When kagome CoSn is calculated with DFT (r2SCAN) (remark: the magnetic order is undecided), the saturation magnetisation μ_0M_s is 0.00 T.

We ran r²SCAN, at 300 K with vibrations on Tb3Te4Br in Pnma and found that its V(300 K) from r2SCAN with phonon contributions is 32.27 Å^3/atom.

When HI in P-4, no. 81 is calculated with r²SCAN+D4, the net magnetization is 0.0 Bohr magnetons per atom.

When Sc2Zr3S7 (scandium zirconium sulfide) in C2/m, no. 12 is calculated with DFT (PBEsol), the ΔHf is -1.8 eV per atom.

When ordered Sn0.5Ge0.5F2 in P21, no. 4 is calculated with optB86b-vdW, the ΔHf is -2.3 eV per atom.

When KBS2O8 in P4/ncc, no. 130 is calculated with DFT (r2SCAN), the V/N is 13 Å^3/atom.

When Tl3BO3 in P63/m is calculated with hybrid DFT (HSE06), the calculated lowest direct bandgap is 2.23 eV.

We ran DFT (r2SCAN) on the Mg-Hg-In compound MgHgIn in Pmma, no. 51 and found that its mass density is 8.16 g cm⁻³, its cohesion energy is 1.65 eV per atom and its total density of states (TDOS) at EF is 0.36 per eV per atom.

When Pd3Hg2S2 in R-3m is calculated with DFT (r2SCAN), the ΔHf is -0.3 eV per atom.

We ran DFT (PBEsol) on Hf2S (hafnium sulfide) in P63/mmc, no. 194 and found that its resistivity of a square wire of width 8 nm at 300 K is 58.8 μΩ-cm.

We ran r²SCAN+rVV10 on MnBr3 (manganese bromide) in P-31m, no. 162 and found that its net magnetization is 1.0 Bohr magnetons per atom.

When LiTh2AlSi2 (lithium thorium aluminum silicide) in P-6m2, no. 187 is calculated with DFT (r2SCAN), the line resistivity at 8 nm linewidth and 300 K (square cross-section, r2SCAN) is 44.5 μΩ-cm.